Computed values

| crystal | symmetry | case | functional | remark | CBM effective mass [mₑ] |
|---|---|---|---|---|---|
| SnPtS4 | P2/m | - | GLLB-SC | - | 0.49 |
| Mg4SnSiO8 | F-43m | - | PBEsol+D3(BJ) | - | 0.33 |
| NaSbSeTe | No. 160 | - | DFT (PBEsol) | - | 0.14 |
| YScAlN₃ | No. 15 | - | revPBE | - | 0.32 |
| SnGePI | No. 31 | - | GLLB-SC | doubtful | 0.29 |
| CdTeMoO6 | P-421m | - | optB88-vdW | - | 1.59 |
| ordered Zn₀.₇₅Cd₀.₂₅S₀.₇₅Se₀.₂₅ | No. 8 | - | DFT (PBEsol) | - | 0.14 |
| Sc₅InN₆ | No. 65 | - | DFT (PBE) | - | 0.28 |
| ordered Rb₀.₅K₀.₅TcO₄ | No. 82 | - | DFT (PBEsol) | - | 2.43 |
| Ga4Al2P3Sb2As | Cm | - | DFT (LDA) | - | 0.15 |
| AlInGaB₃N₃P₃ | No. 143 | - | BLYP | - | 0.27 |
| Sn3ZnO4 | Amm2 | sheet, 1 layer | PBE+D3(BJ) | - | 0.78 |
| La₃ScO₆ | No. 146 | - | PW91 | - | 0.87 |
| ScAlO₃ | No. 161 | - | PW91 | - | 3.24 |
| ordered Ge₁.₅Sn₁.₅N₄ | No. 6 | - | DFT (r2SCAN) | - | 0.17 |
| ordered Ga₀.₅Al₀.₅P₀.₅Sb₀.₅ | No. 160 | - | DFT (LDA) | - | 0.14 |
| ZnInAlO₄ | No. 74 | - | DFT (r2SCAN) | - | 0.28 |
| Be₂LaYO₅ | No. 9 | - | DFT (LDA) | doubtful | 2.13 |
| Hf₂ZrSnO₈ | No. 8 | - | DFT (PBE) | - | 0.69 |
| WMoS2Se2 | Pm | sheet, 1 layer | DFT (LDA) | doubtful | 0.49 |
| In3GaAl4P6As2 | Cm | - | DFT (PBE) | - | 0.15 |
| ordered K₁.₅Rb₀.₅Pd₃Te₄ | No. 5 | - | WC | - | 0.46 |
| alpha-berlinite (AlPO₄) | - | - | revPBE+D3(BJ) | - | 0.54 |
| HfNI | R-3m | sheet, 1 layer | DFT (r2SCAN) | - | 0.66 |
| Sc2In2AlGaN6 | Cm | - | DFT (PBEsol) | - | 0.29 |
| ordered Ge₀.₂₅Si₀.₇₅O₂ | No. 5 | - | DFT (PBE) | - | 0.65 |
| Pb4S2TeSe | Fmm2 | - | DFT (LDA) | - | 0.12 |
| InGaSSe | R3m | sheet, 3 layers | PBE+D3(BJ) | - | 0.17 |
| GaAlB4As6 | Cm | - | DFT (PBE) | - | 0.35 |
| ordered GaAs₀.₇₅Sb₀.₂₅ | No. 25 | - | rSCAN | - | 0.04 |
| ZnIn₂TeSe₃ | No. 8 | - | DFT (r2SCAN) | - | 0.14 |
| Al₃GaPN₃ | No. 186 | - | DFT (PBE) | - | 0.19 |